According to HSE06 on r2SCAN geometries, a Zn atom (bonded to 3 O and 1 H; to 4 O without the defect; 1.93 Å from the defect) at an O vacancy holding one H (charge +1; as H on metal; the missing O was bonded to 1 Ga and 3 Zn; nearest metals Ga at 1.8 Å, Zn at 1.9 Å, Zn at 2.9 Å, Zn at 3.1 Å and Ga at 3.3 Å) in InGaZnO4 quenched into the amorphous state at 3 K ps⁻¹ (remark: such values missed their lab check; a learned potential made the glass; includes a lasting rearrangement of the glass) has a QCC C_Q for Zn-67 of 30.5 MHz.
According to r²SCAN, a Zn atom (neighbours O at 1.92, 1.98 and 2.06 Å; H at 1.74 Å; nearest metal Zn at 2.74 Å; 1.74 Å from the defect) at interstitial H (charge -1; as H on metal; nearest metals Zn at 1.7 Å, In at 2.3 Å, In at 2.4 Å, In at 2.5 Å and In at 3.0 Å) in amorphous InGaZnO_x (In/Ga/Zn molar ratio 4/1/1) (remark: such values missed their lab check; a learned potential made the glass; usually not the lowest form at this charge; includes a lasting rearrangement of the glass; the sign means little, as η is near 1) has a QCC C_Q for Zn-67 of 23.6 MHz and a ηQ of 0.89.